Calculated properties

Compound	Symmetry	Case	Method	Remark	Result	expt.
Cd5S2SeTe2	I-4m2	+2.4% uniaxial strain along [001]	AM05	-	calculated bandgap 0.48 eV	-
In4Ga4As7Sb	Amm2	-	PBEsol	-	lattice parameter a 4.196 Å; length of lattice vector b 8.375 Å; unit cell dimension c 23.78 Å; density 5.501 g cm⁻³; mean NN distance 2.528 Å; shortest Ga–neighbor distance in the first coordination shell 2.483 Å	-
ordered Cd0.5Zn0.5O	R3m	-	PBE	-	lattice parameter a 3.428 Å; unit cell dimension c 17.23 Å; density 5.962 g cm⁻³; mean NN distance 2.049 Å; shortest Zn–neighbor distance in the first coordination shell 1.967 Å; distance from zinc to the furthest atom in its first coordination sphere 2.069 Å	-
2H-zinc monosulfide	-	-3% uniaxial strain along [11-20]	Stillinger-Weber (force field)	-	strain energy 4.908 meV/atom; stress along the uniaxial loading direction (positive for tension) -3.133 GPa	-
InGaAlAs3	Cm	Cm order with 57% unlike pairs	LDA	-	hole conductivity effective mass (directional harmonic mean) 0.100 m_0; relative energy taking the Cm atomic ordering with 71% unlike-species pairs as zero -0.371 meV/atom	-
KBaI3	R-3	-	WC	-	lowest optical phonon frequency at Γ (imaginary shown as negative) 24.87 cm-1	-
InAlPSb	Pmm2	-	PBE	-	atomic volume 28.0 Å3/atom	-
delafossite copper(I) gallium oxide	R-3m	-	r2SCAN	-	electron effective mass m* 0.48 m_0	-
Th3Ge2	P4/mbm	-	SevenNet-l3i5 (machine-learned potential)	-	formation energy per atom -0.70 eV per atom	-
Ni2Ag3Cu2Ga	Pmmm	-3% biaxial strain in the (001) plane	vdW-DF-cx	doubtful: it includes the strain energy of another functional's geometry	strain energy -1.025 meV/atom	-
ordered NiGe0.25Si0.75	R3	-1.5% biaxial strain in the (11-20) plane	PBEsol	-	N(E) within ~0.2 eV of E_F 0.335 states/eV per atom; strain energy 4.275 meV/atom; ⟨σ_∥⟩ (tension positive) -3.876 GPa	-
ZrTaW2Mo4	R-3m	-	EAM (force field)	-	G_VRH 105.2 GPa; Young's modulus (Voigt–Reuss–Hill average) 275.5 GPa; second-order elastic constant C11 384.9 GPa; second-order elastic constant C12 173.3 GPa; second-order elastic constant C13 165.9 GPa; second-order elastic constant C33 395.9 GPa	-
lead(II) titanate	Amm2	-	LDA	doubtful: it includes the strain energy of another functional's geometry	formation energy per atom -2.58 eV per atom	PbTiO3 (distorted CaTiO3 type, P4mm): formation enthalpy -286.5 kcal/mol (298 K)
ordered Cd0.6Hg0.4S0.6Se0.4	R3m	-1.5% biaxial strain in the (0001) plane, other dimensions held	Stillinger-Weber (force field)	-	strain energy 5.262 meV/atom; ⟨σ_∥⟩ (tension positive) -2.216 GPa	-
ordered Ba0.75Sr0.25MoO4	P1	+1.5% biaxial strain in the (010) plane	PBEsol	doubtful	electron effective mass m* 2.36 m_0	-
LaBiAl2O6	R32	-	PBE	-	electron effective mass m* 0.33 m_0	-
NaCl-type stannous selenide	-	-	LDA	-	longitudinal wave speed c_L in a polycrystal 4.111 km s⁻¹; polycrystalline transverse sound velocity 2.385 km s⁻¹; Debye temperature from elastic constants 267.3 K	SnSe (Pnma): transverse speed of sound 1250 m/s, or 1.25 km/s (ultrasonic pulse echo); SnSe (orthorhombic distorted rock salt, Pnma): Debye temperature 188 K (300 K); SnSe (α, Pnma): longitudinal speed of sound 2717 m/s
ordered Cd0.5Zn0.5SnO3	R3	R3 order with 46% unlike pairs	r2SCAN+rVV10	-	calculated bandgap 1.97 eV	-
PdPtNi6	Pmm2	spins ferromagnetic	r2SCAN	-	N(E) within ~0.2 eV of E_F 1.353 states/eV per atom; spin polarization near the Fermi level -79.25 %; maximum site-projected spin moment 0.890 μB	-
MoSTe	R3m	+3% biaxial strain in the (0001) plane	PET-OMAD-S+D3(BJ) (machine-learned potential)	-	atomic volume 19.9 Å3/atom	-
Cd4Zn2S5Te	P3m1	at 2 GPa	PBE	-	calculated minimum direct band gap 0.302 eV	-
MgAgCd2	Fm-3m	-	PET-OMat-S (machine-learned potential)	-	formation energy per atom -0.08 eV per atom	-
Cu	Fm-3m	-	MEAM (force field)	-	G_VRH 51.51 GPa; Young's modulus (Voigt–Reuss–Hill average) 137.9 GPa; second-order elastic constant C11 176.4 GPa; second-order elastic constant C12 125.3 GPa; second-order elastic constant C44 82.07 GPa; polycrystalline Poisson's ratio ν (Hill average) 0.339	shear modulus 46 GPa (298 K, annealed), Young's modulus 120 GPa (fcc), C11 168 GPa (single crystal, 300 K), C12 121 GPa (single crystal, 300 K), C44 75.4 GPa (fcc), Poisson's ratio 0.33 (polycrystal, cast)
ordered Hf0.5Zr0.5GeS4	P2	-	PBE	-	atomic volume 26.2 Å3/atom	-